DFT results

Formula  Space group  Case  Theory  Result
SnPb2S3  -  (100)-cut slab, thickness ≈ 8 Å, indexed as {110} in the underlying cubic cell, Zn substituted for the outermost Pb  r²SCAN+rVV10  theoretical min. direct gap 0.860 eV
PdMnTe2  R3m  isolated sheet, 2L  LDA  electronic density of states near the Fermi level (within about 0.2 eV) 0.477 states/eV per atom; spin polarization ratio near the Fermi energy 32.38 %; max. atomic spin moment ms 3.623 μ_B